We ran r²SCAN molecular dynamics on the recoil ejection of Br from the surface of m-HfO<sub>2</sub>(-111) bearing 2.3 nm⁻² terminal and 2.3 nm⁻² bridging OH, then with Br substituted for OH at 0.8 nm⁻² (PKA: outermost Br with 3 Br–Hf bonds to the surface, E<sub>PKA</sub> = 5.641 eV, direction: outward normal, cell: 1.31 nm², temperature: 0 K, one trajectory) and found that its E<sub>⊥</sub>(Br) at t = 14.8 fs is 5.17 eV, its E<sub>⊥</sub>(Br) at t = 29.8 fs is 4.50 eV, its E<sub>⊥</sub>(Br) at t = 44.8 fs is 3.96 eV, its E<sub>⊥</sub>(Br) at t = 61.3 fs is 3.53 eV and its E<sub>⊥</sub>(Br) at t = 79.3 fs is 3.17 eV.